Simulation summary

formula  symmetry  system  method  remark  substitutional energy [eV]
InAlAsSb  R3m  Ga_Al center, 1 of 7 replaced  DFT (PBEsol)  -  0.21
SbSI (antimony sulfoiodide)  Pnma  Te_I center, 1 of 8 replaced  DFT-LDA  doubtful: it includes the strain energy of another functional's geometry  1.89
PtTe  R3̄m  Au_Pt center, 1 of 14 replaced  PBE+D3(BJ)  -  0.59
Hf₂W₂C₃  R3̄m  P_C center (next to 3 Hf and 3 W), 1 of 12 replaced  MACE-MPA-0 (machine-learned potential)  -  1.00
zinc-blende mercury sulfide  -  Al_Hg center, 1 of 16 replaced  PET-OMAD-S (machine-learned potential)  -  -2.14
TaMoSe₄  P6̄m2  Te_Se center (next to 3 Ta), 1 of 16 replaced  DFT (r2SCAN)  doubtful: it includes the strain energy of another functional's geometry  0.93
RuO₂ (ruthenium dioxide)  P4₂/mnm  P_O center, 1 of 16 replaced  DFT-LDA  doubtful: it includes the strain energy of another functional's geometry  4.19
ilmenite-type magnesium metagermanate  R3̄  Zn_Mg center, 1 of 8 replaced  DFT (PBE)  -  2.85